Computed values

Calculations on the neutral bismuth self-interstitial in Bi<sub>5</sub>ZnSr<sub>8</sub> in I-4, tetragonal (periodic cell with 28 atoms) with r2SCAN (remark: doubtful: a label or description may not fit the structure that was computed) yield a maximum atomic displacement in the host lattice of 2.995 Å.
With r2SCAN+D3(BJ)-ATM, we obtain for Ba5Bi2O2 in C2/m an enthalpy of formation of -1.9 eV atom⁻¹.
With rSCAN, we obtain for Hf<sub>4</sub>MoWPb<sub>2</sub> in P4/mmm, tetragonal a density of states within about 0.4 eV of the Fermi energy of 0.463 states/eV per atom.
With HSE06, we obtain for a hydrogen atom occupying an oxygen lattice site (next to 1 Ga and 2 Sc) in GaScO<sub>3</sub> in C2/c, monoclinic (1 of 24 replaced) an a-axis length of 9.738 Å, a b-axis length of 9.073 Å, a lattice parameter c of 5.408 Å, a mean distance between the dopant and its 3 nearest neighbours of 1.995 Å and a volume change per atom of 0.110 %.
Calculations on Cu<sub>3</sub>Ag<sub>2</sub> in R-3m, rhombohedral with vdW-DF-cx (remark: doubtful: it includes the strain energy of another functional's geometry) yield an enthalpy of formation of 0.1 eV atom⁻¹.
Calculations on the (11-20) facet of Ti<sub>4</sub>CP<sub>2</sub>N in P-3m1, trigonal (slab thickness = 7.8 Å) with HSE06 yield a density of states within about 0.2 eV of the Fermi energy of 0.294 states/eV per atom.
Calculations on FeMnV<sub>6</sub>Zr in Cm, monoclinic with HSE06 yield a calculated energy band gap of 0.0 eV.
Calculations on a gallium atom occupying a silicon lattice site (site 3 of 4) in silicon(IV) oxide (SiO<sub>2</sub>) in P2<sub>1</sub>/c, monoclinic (1 of 16 replaced) with r2SCAN yield a ΔE<sub>sub</sub> of 6.1 eV.
With BEEF-vdW, we obtain for a tin atom occupying an aluminum lattice site in Al<sub>2</sub>Co<sub>3</sub>Mo<sub>3</sub> in R32, rhombohedral (1 of 8 replaced) (remark: doubtful: it includes the strain energy of another functional's geometry) a ΔE<sub>sub</sub> of 1.1 eV.
Calculations on the neutral nitrogen self-interstitial in GaIn<sub>6</sub>ScN<sub>8</sub> in Pm, monoclinic (32-atom supercell, elemental reference states) with HSE06 yield a formation energy E<sub>f</sub> of 2.0 eV.
With HSE06, we obtain for the (010) surface of MgPd6Zn5 in Cmmm (18.4 Å film) a calculated energy band gap of 0.0 eV.
With HSE06, we obtain for a neutral vacant carbon site (next to 4 Ta and 1 Ti) in TiTa<sub>3</sub>C<sub>3</sub>Si in Cm, monoclinic (periodic cell with 24 atoms) a density of states within about 0.4 eV of the Fermi energy of 0.288 states/eV per atom.